Computed values

Compound  Space group  Functional  E_mix (ref. Cu₂Co₂PtNi and Cu₂Co₂PtMn, both P4/mmm) [meV atom⁻¹]  Poisson's ratio ν_H in the Hill approximation  Aggregate compressional wave velocity V_P [km s⁻¹]  Transverse elastic wave velocity in the polycrystal [km s⁻¹]  Θ_D (elastic) [K]
Cu4Co4Pt2MnNi  I4/mmm  GGA-PBEsol  -36.31  0.301  5.283  2.818  411.1